DFT results

DSH run on SrB2S4 (R-3, #148), +1% biaxial strain in the (0001) plane finished: computed band gap = 4.9 eV
DFT-r2SCAN run on MnAu2Ga (Fm-3m, #225) finished: volume = 16 Å³ per atom
DFT-HSE06 run on Au2AgSn (P4/mmm, #123) finished: lowest optical phonon at the zone centre (negative if imaginary) = 59.81 cm⁻¹
DFT-r2SCAN run on B1 zinc monosulfide finished: energy relative to the P63mc structure = 313.6 meV/atom
DFT-r2SCAN run on Hf2MnRh (P4/mmm, #123) (remark: doubtful) finished: mean Fermi velocity = 4.409 10⁵ m/s
DFT-PBEsol run on L12 PtCu3, -1.5% uniaxial strain along [110] (remark: doubtful) finished: mean Fermi velocity = 5.098 10⁵ m/s
SevenNet-0 (machine-learned potential) run on MnNi2 (Cm, #8) finished: volume = 12 Å³ per atom
SevenNet-0 (machine-learned potential) run on La2AuHgSi2 (P-6m2, #187) finished: formation energy = -0.7 eV per atom